Computed values

baddeleyite-type hafnium(IV) oxide, N interstitial defect (N(i)), spin state with total moment 0 μB for defect charge +1 and 1 μB for defect charge 0, metastable form of the defect at charge +1
functional: HISS
remark: a lower electronic state was found; one vibration describes it poorly; from an extrapolated curve; such barriers missed their lab check, and real ones can be far lower
classical electron trapping barrier from configuration-coordinate potential energy curves, defect charge +1 before capture: 0.29 eV